| Crystal | Functional | Remark | Static relative permittivity εr |
|---|---|---|---|
| a-As29Ge21Se50 | r2SCAN | a learned potential made the glass | 10.618 |
| amorphous 71.3ZnO–9.8Ga2O3–13.8SiO2–5.2In2O3 (mol%) | r2SCAN | a learned potential made the glass | 11.989 |
| a-Si0.54B0.21Al0.16Y0.09O0.76N0.674 | r2SCAN | a learned potential made the glass | 7.787 |
| a-Ge28Se39S33 | r2SCAN | a learned potential made the glass | 6.618 |
| amorphous 38.1Ta2O5–26.3Nb2O5–30.5HfO2–5.1Al2O3 (mol%) | r2SCAN | a learned potential made the glass | 19.351 |
| amorphous Si82B18 oxynitride with 31% N | r2SCAN | a learned potential made the glass | 4.804 |
| a-Si39Se61 | r2SCAN | a learned potential made the glass | 6.313 |
| amorphous 21.9Al2O3–32.9HfO2–15.1Sc2O3–30.1SiO2 (mol%) | r2SCAN | a learned potential made the glass | 11.085 |